Simulation summary

At the PET-MAD-S 1.6 (machine-learned potential) level, NbW$_{2}$ (I4/mmm) (-0.8% biaxial strain in the (001) plane) shows a volume of 16 Å3/atom. According to PET-OMat-S (machine-learned potential), GaIn$_{3}$N$_{4}$ (P-43m) has an arithmetic mean of the Voigt and Reuss shear moduli of 65.67 GPa, an E$_{Hill}$ of 168.3 GPa, an elastic stiffness coefficient c$_{11}$ of 181.2 GPa, an elastic stiffness coefficient c$_{12}$ of 101.9 GPa, an elastic stiffness coefficient c$_{44}$ of 92.04 GPa and a Hill-averaged Poisson ratio of 0.281. According to MACE-MPA-0 (machine-learned potential), Ba$_{3}$Ti$_{2}$PbO$_{9}$ (Cmmm) has an E$_{f}$ of -2.7 eV atom⁻¹. According to PET-MAD-S 1.6 (machine-learned potential), Li$_{2}$AgF$_{3}$ (C2/m) (remark: doubtful: it relaxed to a cell whose proportions differ from the given one's by over 8%) has an E$_{f}$ of -2.4 eV atom⁻¹. At the GLLB-SC level, h-BN (P63/mmc) (+3% uniaxial strain along [0001]) (remark: doubtful) shows a harmonic average of the effective mass of holes over crystal directions of 1.016 mₑ. At the PET-OMat-S (machine-learned potential) level, W$_{2}$Ti$_{2}$Si$_{3}$Ge (Pmm2) shows an arithmetic mean of the Voigt and Reuss shear moduli of 73.05 GPa and an E$_{Hill}$ of 191.3 GPa. At the DFT-r2SCAN level, HfZr$_{3}$O$_{8}$ (Amm2) (-1% biaxial strain in the (001) plane) shows a computed bandgap energy of 4.8 eV. According to PET-OMAD-S (machine-learned potential), LaPb$_{3}$ (Pm-3m) (on the lattice of LaSn3) has an arithmetic mean of the Voigt and Reuss shear moduli of 10.99 GPa, an E$_{Hill}$ of 31.46 GPa, an elastic stiffness coefficient c$_{11}$ of 77.45 GPa, an elastic stiffness coefficient c$_{12}$ of 76.31 GPa, an elastic stiffness coefficient c$_{44}$ of 33.93 GPa and a Hill-averaged Poisson ratio of 0.432. According to PBE+D3(BJ), BiSbSTe$_{2}$ (R3m) (+1.2% biaxial strain in the (0001) plane) has a strain perpendicular to the (0001) plane of -1.382 %. At the DFT-PBE level, TiTaVSi6 (P2) (-1% biaxial strain in the (001) plane) shows a density of states N(E) averaged over approximately E$_{F}$ ± 0.2 eV of 0.290 states/eV per atom, an E(ε) − E(0) of 3.695 meV per atom and an average in-plane normal stress (+ tensile, − compressive) of -4.473 GPa. At the DFT-r2SCAN level, dyscrasite (Ag$_{3}$Sb) (Pmm2) (+3% shear strain between [001] and [010]) shows a mean NN distance of 2.891 Å, a distance from silver to the closest atom in its first coordination shell of 2.870 Å and a longest Ag–neighbour distance in the first coordination sphere of 3.242 Å. At the WC level, α-Ta2C (P-3m1) shows a density of states N(E) averaged over approximately E$_{F}$ ± 0.2 eV of 0.233 states/eV per atom and a ⟨v$_{F}$⟩ of 4.397 10⁵ m/s.